{"compound": "a-In–Ga–Zn–O with cation ratio In:Ga:Zn = 2:1:3", "system": "O atom (bonded to 2 In and 2 Zn at 1.93 to 2.19 Å), defect-free, quenched sample 7", "method": "r2SCAN with semicore states", "remark": "such values missed their lab check; a learned potential made the glass; the sign means little, as η is near 1", "¹⁷O quadrupole coupling constant (C_Q) [MHz]": 2.31}
{"compound": "low-density amorphous InGaZnO4 (5.24 g/cm³)", "system": "metal atom (of those within 4 Å) whose 1s level changes most at an O vacancy (charge +2)", "method": "HSE06 ΔSCF on r2SCAN geometries", "remark": "not checked against measurements; a learned potential made the glass; some sites include a lasting rearrangement of the glass", "dispersion (1 s.d.) of gallium 2p core-level shifts among the 8 such sites occupied by gallium [eV]": 0.77}
{"compound": "non-crystalline In-Ga oxide of metal composition In:Ga = 1:2", "system": "Ga atom (bonded to 4 O; 3.89 Å from the defect) at an O vacancy (charge 0; the missing O was bonded to 1 In and 2 Ga; nearest metals Ga at 1.5 Å, In at 1.5 Å, Ga at 2.5 Å, Ga at 3.3 Å and In at 3.4 Å)", "method": "r²SCAN", "remark": "not checked against measurements; a learned potential made the glass; with the core hole its sign may differ", "initial-state contribution to the Ga 1s binding energy shift from the average over Ga atoms in the defect-free film [eV]": 0.38, "initial-state Ga 1s core-level binding energy shift relative to the same atom in the defect-free structure [eV]": 0.00}
{"compound": "reaction Rh(C2H4)2(acac)* → Rh(C2H4)(acac)* + C2H4* on Rh(111) precovered with 5.1 C2H5 per nm²", "system": "1.57 nm² cell, acac: acetylacetonate", "method": "harmonic transition-state theory on optB88-vdW//rev-vdW-DF2", "remark": "the same calculation in rev-vdW-DF2 missed its lab check on clean surfaces' barriers; the barrier may be too high, as the path starts above the reactants' lowest state; no saddle, and the path may rise further; may be too fast, as any rise to the separated fragments isn't counted", "log10 of the forward rate constant in s⁻¹ at 200 °C": -3.1, "log10 of the forward rate constant in s⁻¹ at 300 °C": -0.4, "log10 of the forward rate constant in s⁻¹ at 400 °C": 1.5, "log10 of the reactive uptake coefficient at 300 °C, excluding site blocking by the layer": -10.2}
{"compound": "o-HfO2", "space_group": "Pca21", "system": "Ti_Hf–Zr_Hf complex, charge -2, spin 1, about C1 symmetry, nucleus: Ti with 7 O at 2.15 to 2.40 Å, part of the defect and with the most spin", "method": "r2SCAN on HSE06 geometries", "remark": "not checked against measurements; the electron may be partly the host's own", "nuclear quadrupole coupling constant CQ of ⁴⁷Ti [MHz]": -24.3}
{"compound": "α-cristobalite SiO2(101) with 4.9 single silanols per nm²", "system": "etch step (*O)SiF3 + HF(g) + H2O(g) → *OH + H2O(g) + SiF4(g) (HF breaking the last Si-O back bond, with H2O as the proton's relay), 1.63 nm² cell", "method": "HSE06-D3(BJ)//r2SCAN+rVV10 with a CCSD(T) cluster correction", "remark": "not checked against measurements", "co-adsorption energy of the two reactant molecules (negative if bound) [eV]": -1.19, "ΔE (separated reactants → separated products) [eV]": 0.08, "final-state energy relative to the separated reactants (products still adsorbed) [eV]": -0.98, "E_des (both gaseous products together) [eV]": 1.06}
{"compound": "cubic Y2O3", "space_group": "Ia-3", "system": "Bi_Y center, in its lowest form at each charge", "method": "HSE06", "remark": "its two charges lie on unlike sites or axes; not checked against measurements", "(0/−2) defect level above the top of the valence band [eV]": 4.65, "dε(0/-2)/dP, referenced to the VBM [meV/GPa]": 36, "pressure derivative of the (0/-2) level depth below the conduction-band minimum [meV/GPa]": -8}
{"compound": "hexagonal La2O3", "system": "N_O–N_O complex, charge +1, spin 1/2, on the O site with 6 La at a mean 2.73 Å and the O site with 4 La at a mean 2.39 Å, about Cs symmetry, nucleus: La with 6 O at 2.33 to 2.86 Å and 2 N at 2.50 to 2.94 Å, 2.94 Å from the atom with the most spin", "method": "r2SCAN on HSE06 geometries", "remark": "this charge is never the stable one; the isotropic part lacks core polarization", "¹³⁹La isotropic hyperfine coupling constant [MHz]": 31.2, "anisotropic HF constant b of ¹³⁹La (defined by A∥ = a + 2b) [MHz]": 14.6}
{"compound": "rutile SnO2", "space_group": "P42/mnm", "system": "Al_Sn–Al_Sn complex, charge 0, spin 1, about C1 symmetry, nucleus: Al with 6 O at 1.84 to 2.12 Å, part of the defect, 2.12 Å from the atom with the most spin", "method": "PBEsol on HSE06 geometries", "remark": "not a gapped ground state in this method; the isotropic part lacks core polarization", "²⁷Al Fermi contact coupling A_iso [MHz]": -12.5, "b(²⁷Al) = (A∥ − A_iso)/2 [MHz]": -0.24}
{"compound": "Mo(N(CH3)2)4* → Mo(CH3NCH2)(N(CH3)2)3* + H* over Mo(110) at 9.1 preadsorbed CO per nm²", "system": "1.75 nm² cell", "method": "harmonic transition-state theory on r2SCAN+rVV10//rev-vdW-DF2", "remark": "the same calculation in rev-vdW-DF2 missed its lab check on clean surfaces' barriers; any barrier to entering the layer is left out; may be too fast, as any rise to the separated fragments isn't counted", "log10 of the reactive uptake coefficient at 300 °C, excluding site blocking by the layer": 0.0}
{"compound": "amorphous In-Ga-Zn oxide (In:Ga:Zn = 3:2:1)", "system": "Ga atom (bonded to 4 O; 3.30 Å from the defect) at an O vacancy holding two H (charge 0; as two H on metals; the missing O was bonded to 2 In, 1 Ga and 1 Zn; nearest metals Zn at 1.7 Å, Ga at 2.0 Å, In at 2.8 Å, In at 2.8 Å and In at 3.2 Å)", "method": "r²SCAN", "remark": "such values missed their lab check; a learned potential made the glass; includes a lasting rearrangement of the glass; the sign means little, as η is near 1", "⁷¹Ga NMR quadrupolar coupling parameter C_Q [MHz]": 16.8, "quadrupolar asymmetry": 0.98}
{"compound": "Ni", "space_group": "Fm-3m", "system": "B_i center, ferromagnetic, most stable site, B next to 6 Ni", "method": "RPBE", "q_Bader(B) [e]": -0.09, "boron atomic volume V from Bader partitioning [Å3]": 6.4, "magnetic moment on the B atom [μ_B]": 0.03, "total magnetic moment change ΔM with respect to the pristine host [μ_B]": -2.3}
{"compound": "non-crystalline Ga-Zn oxide of metal composition Ga:Zn = 1:1", "system": "O atom (neighbours Ga at 1.82 Å (which has 4 O), Ga at 1.83 Å (4 O), Zn at 1.96 Å (4 O)), defect-free, quenched sample 3", "method": "r²SCAN", "remark": "not checked against measurements; a learned potential made the glass", "initial-state contribution to the O 1s binding energy shift from the average over O atoms in the defect-free film [eV]": -0.04}
{"compound": "aluminum nitride AlN", "system": "Y_Al–Zn_Al complex, charge +1, spin 1, about C1 symmetry, nucleus: N with 2 Al at 1.87 to 1.93 Å, 1 Zn at 1.96 Å and 1 Y at 2.18 Å, with the most spin", "method": "HSE06", "isotropic part of the nitrogen-14 hyperfine tensor [MHz]": 12.2, "nitrogen-14 anisotropic hyperfine parameter (A∥ − a)/2 [MHz]": 14.7, "quadrupolar coupling constant CQ for nitrogen-14 [MHz]": 4.26, "η_EFG": 0.12, "spin-up minus spin-down electron count in the atom's Voronoi cell [electrons]": 0.645, "s-orbital spin population in the atom's PAW sphere [electrons]": 0.017}
{"compound": "alpha-Al2O3", "space_group": "R-3c", "system": "Hg on Al's site, charge 0, spin 1/2, about C1 symmetry, nucleus: O with 3 Al at 1.80 to 1.92 Å and 1 Hg at 2.09 Å, 2.83 Å from the atom with the most spin", "method": "PBEsol on HSE06 geometries", "isotropic ¹⁷O HFCC [MHz]": -2.01, "¹⁷O anisotropic HFCC A_aniso (A∥ = A_iso + 2A_aniso) [MHz]": -6.96, "oxygen-17 quadrupole coupling constant (QCC) [MHz]": 2.40, "spin-up minus spin-down electron count in the atom's Voronoi cell [electrons]": 0.039}
{"compound": "polar o-phase (Pca21) Hf0.5Zr0.5O2 (001) layer between two grounded Si-terminated CoSi2 (001) contacts", "system": "8 cation planes thick, ordered alloy, fluorite-type CoSi2 strained to fit the film, abrupt single-domain model, polarization counted from cubic fluorite, with 1/2 O added for each outermost cation at its top interface, polarized toward the top interface, planes counted from the interface that the polarization points away from", "method": "r2SCAN+rVV10", "remark": "not checked against measurements; the electrode is strained by up to 5.1%", "out-of-plane polar offset Δz(cation–anion) at cation plane 2 [angstrom]": 0.27, "out-of-plane polar offset Δz(cation–anion) at cation plane 3 [angstrom]": 0.27, "out-of-plane polar offset Δz(cation–anion) at cation plane 4 [angstrom]": 0.27, "out-of-plane polar offset Δz(cation–anion) at cation plane 5 [angstrom]": 0.27, "out-of-plane polar offset Δz(cation–anion) at cation plane 6 [angstrom]": 0.27, "out-of-plane polar offset Δz(cation–anion) at cation plane 7 [angstrom]": 0.26}
{"compound": "4H-SiC", "space_group": "P63mc", "system": "F_C–Sc_Si complex, 4H polytype, charge +2, on the C site with 4 Si at 1.88 to 1.90 Å and the Si site with 4 C at 1.88 to 1.89 Å, atom: C with 3 Si at 1.83 to 1.84 Å and 1 Sc at 2.08 Å, 2.1 Å from the defect", "method": "PBEsol ΔSCF on r2SCAN geometries", "remark": "such values missed their lab check", "ΔEB(C 1s) relative to the same site in the perfect lattice [eV]": -0.19, "C 1s core-level shift with respect to the site-averaged pristine bulk value [eV]": -0.22}
{"compound": "clean W(110) surface", "system": "Mo atom (bonded to 8 C, and to 4 W of the surface) of intact adsorbed Mo(C6H6)2, coverage 0.88 per nm²", "method": "RPBE ΔSCF on r2SCAN+rVV10 geometries", "remark": "its lab check passed, but had no case like this; partly dissociated, with a bond stretched by over 18%; its calibration, in a metal, may not carry over; less sure for a transition metal in a compound", "Mo 3d5/2 BE (vs. EF, one-point calibration to experiment) [eV]": 227.79}
{"compound": "m-ZrO2", "system": "Ga_Zr–Ta_Zr complex, charge +1, spin 1/2, about C1 symmetry, nucleus: Zr with 7 O at 2.04 to 2.30 Å, 2.3 Å from the atom with the most spin", "method": "DD-PBE0 on HSE06 geometries", "remark": "a lower, rearranged state exists; the isotropic part lacks core polarization", "axial hyperfine parameter b of ⁹¹Zr (defined by A∥ = a + 2b) [MHz]": 0.56}
{"compound": "titanium silicide TiSi2", "space_group": "Cmcm", "system": "C49 structure, axes a < c < b, in shear on (010) along [001], other stresses relaxed", "method": "PBEsol", "Cauchy shear stress τ under 1.4% shear deformation [GPa]": 1.84, "Cauchy shear stress τ under 3.5% shear deformation [GPa]": 4.55, "Cauchy shear stress τ under 7% shear deformation [GPa]": 8.86, "Cauchy shear stress τ under 10.5% shear deformation [GPa]": 12.6, "Cauchy shear stress τ under 14% shear deformation [GPa]": 15.2, "Cauchy shear stress τ under 17.5% shear deformation [GPa]": 16.7}
{"compound": "freestanding (010)-oriented HfO2 thin film 6 cation layers thick, cut from the ferroelectric orthorhombic Pca2_1 phase", "system": "polar axis c, 2×1 cell, bare, doped with 2 Gd for Hf and 1 O vacancy per 53 Å² cell, dopants in the outermost cation layer at the face with the higher vacuum level before doping", "method": "PBEsol on r2SCAN+rVV10 geometries", "remark": "not checked against measurements", "solution energy relative to bixbyite Gd2O3 and monoclinic HfO2 [eV per Gd]": -0.189, "doping-induced change in the work function difference between faces (initially higher vacuum-level face minus initially lower) [eV]": -1.74}
{"compound": "non-crystalline Ga-Zn oxide of metal composition Ga:Zn = 1:5", "system": "O atom (of a hydroxyl; neighbours Zn at 1.98 Å (which has 4 O), Ga at 2.04 Å (5 O); H at 0.970 Å; 0.97 Å from the defect) at interstitial H (charge -1; as a hydroxyl; nearest metals Zn at 2.4 Å, Zn at 2.4 Å, Zn at 2.5 Å, Ga at 2.6 Å and Zn at 2.8 Å)", "method": "LAK ΔSCF on r2SCAN geometries", "remark": "a learned potential made the glass; metals trap two of the electrons, and in HSE06 such forms are almost never as stable as charge +1; without the cell's charged background, about 0.2 eV higher per unit of positive charge", "ΔEB(O 1s) with respect to the pristine-film O average [eV]": 1.15}
{"compound": "gaseous Cu(nacnac)(SMe2)", "system": "name: (dimethyl sulfide)(N,N'-dimethyl-2,4-pentanediiminato)copper", "method": "G0W0@ωB97X-D3(BJ)//ωB97X-D3(BJ)", "remark": "not checked against measurements", "ionisation energy of occupied level 19, counted from the highest, degenerate levels grouped [eV]": 14.8, "ionisation energy of occupied level 20, counted from the highest, degenerate levels grouped [eV]": 15.1, "ionisation energy of occupied level 21, counted from the highest, degenerate levels grouped [eV]": 15.2, "ionisation energy of occupied level 22, counted from the highest, degenerate levels grouped [eV]": 15.7, "ionisation energy of occupied level 23, counted from the highest, degenerate levels grouped [eV]": 15.8, "ionisation energy of occupied level 24, counted from the highest, degenerate levels grouped [eV]": 16.4}
{"compound": "the gas-phase ligand exchange Hf(CH3O)4 + SiH2Cl2 → Hf(CH3O)3Cl + SiH2ClOCH3", "method": "transition-state theory with Eckart tunneling on r2SCAN-D4//ωB97X-D3(BJ)", "remark": "not checked against measurements; overstated, as the saddle lies below the reactants", "decadic logarithm of the reaction rate constant in cm³ per molecule per second at 100 °C in the high-pressure limit": -12.1, "decadic logarithm of the reaction rate constant in cm³ per molecule per second at 200 °C in the high-pressure limit": -12.7, "decadic logarithm of the reaction rate constant in cm³ per molecule per second at 300 °C in the high-pressure limit": -13.1, "decadic logarithm of the reaction rate constant in cm³ per molecule per second at 400 °C in the high-pressure limit": -13.3}
{"compound": "clean Ru(0001) surface", "system": "band of the antisymmetric C-H stretch of CH3 bonded to N (2 modes per cell) at the reacting site after the step NMe2* → NMe* + CH3* (earlier: NMe2 is adsorbed alone), 1.0 nm² cell", "method": "rev-vdW-DF2", "remark": "not checked against measurements; the product may have lower forms", "IIR per cell (E ⊥ surface) [km/mol]": 0.0}
{"compound": "CO2 on clean Ta(110)", "system": "coverage 0.81 per nm², intact", "method": "vdW-DF2", "remark": "at best metastable, as a reacted form is lower in r2SCAN+rVV10", "shortest interfacial C-Ta bond, adsorbate C to substrate Ta [angstrom]": 2.21}
{"compound": "single manganese adatom at an A-type step, with its square microfacet, on Ir(111)", "method": "RPBE", "energy change for attachment to the step from the lower terrace, relative to the terrace site [eV]": -0.977}
{"compound": "the gas-phase reaction Si(CH3)3(N(CH3)2) + SiCl(OSiH3)3 → SiCl(CH3)3 + Si(OSiH3)3(N(CH3)2)", "system": "second reactant: a molecular model of a chloride; surface modeled: silica", "method": "transition-state theory with Eckart tunneling on PBE0-D3(BJ)//ωB97X-D3(BJ)", "remark": "not checked against measurements; part of the path wasn't followed, so the barrier may be higher", "decadic logarithm of the reaction rate constant in cm³ per molecule per second at 100 °C in the high-pressure limit": -32.7, "decadic logarithm of the reaction rate constant in cm³ per molecule per second at 200 °C in the high-pressure limit": -29.7, "decadic logarithm of the reaction rate constant in cm³ per molecule per second at 300 °C in the high-pressure limit": -27.7, "decadic logarithm of the reaction rate constant in cm³ per molecule per second at 400 °C in the high-pressure limit": -26.2}
{"compound": "beta-Ga2O3", "space_group": "C2/m", "system": "V on Ga's site, octahedral Ga site, charge +2, no free-carrier scattering, 1e20 defects/cm³", "method": "r2SCAN + T-matrix and Boltzmann transport", "remark": "this method missed its lab check on dopants that give free carriers; the defect's scattering is probably a little low; the change in the bonds probably reaches beyond the atoms calculated", "average phonon-defect scattering rate at 1.5 THz due to force-constant changes only [ns⁻¹]": 4.8, "average phonon-defect scattering rate at 2 THz due to force-constant changes only [ns⁻¹]": 23, "average phonon-defect scattering rate at 3 THz due to force-constant changes only [ns⁻¹]": 110, "average phonon-defect scattering rate at 4 THz due to force-constant changes only [ns⁻¹]": 85, "average phonon-defect scattering rate at 6 THz due to force-constant changes only [ns⁻¹]": 70}
{"compound": "oxygen interstitial (O_i) in the vicinity of the SiO2–4H-SiC(1-100) interface", "system": "4.7 Å into the amorphous SiO2 from interface 2, bonded to 1 O + 1 Si at charge 0, bonded to 2 Si at charge -2", "method": "HISS", "remark": "one site in one model; shallow levels aren't counted", "equilibrium charge state for EF = E_VBM of 4H-SiC [e]": 0.00, "thermodynamically stable charge state with the Fermi level at the 4H-SiC CBM [e]": -2}
{"compound": "gas-phase complex formed between IrCl(CO)3 and (CH3)2NNH2 before protolysis releases HCl and leaves Ir(CH3N(CH3)NH)(CO)3", "system": "singlet", "method": "PBE0-D3(BJ)//ωB97X-D3(BJ)", "remark": "not checked against measurements", "ΔH(298 K) relative to separated reactants [kJ mol⁻¹]": -39.2}
{"compound": "NiAl", "space_group": "Pm-3m", "system": "in tension along [210], other stresses relaxed", "method": "r²SCAN", "remark": "past the first instability in r2SCAN", "relative change in volume ΔV/V0 under 30% tensile strain [%]": 8.8, "relative change in volume ΔV/V0 under 32.5% tensile strain [%]": 10.0, "relative change in volume ΔV/V0 under 35% tensile strain [%]": 11.1, "relative change in volume ΔV/V0 under 37.5% tensile strain [%]": 12.3, "relative change in volume ΔV/V0 under 40% tensile strain [%]": 13.5, "relative change in volume ΔV/V0 under 42.5% tensile strain [%]": 14.7}